Simulation summary

- GaCrO3 [C2/c]: r²SCAN+U energy given off in reacting with ice 0.22 eV per molecule
- MgNb2O6 [Pbcn]: HSE06 energy given off in reacting with ice 0.00 eV per molecule
- SrGa2O4 [Pnma]: r2SCAN (remark: the crystal is unstable) energy given off in reacting with ice 0.33 eV per molecule
- BaCr3(P2O7)2 [P21/c]: r²SCAN+U (remark: the crystal is unstable) energy given off in reacting with ice 1.13 eV per molecule
- orthorhombic ZrO2 [Pca2_1, orthorhombic]: r2SCAN energy given off in reacting with ice 0.00 eV per molecule, mass that the first step takes up from ice 0.00 %
- tetragonal SrV4O9 [P4/n, tetragonal]: r²SCAN+U (remark: the crystal is unstable) energy given off in reacting with ice 1.32 eV per molecule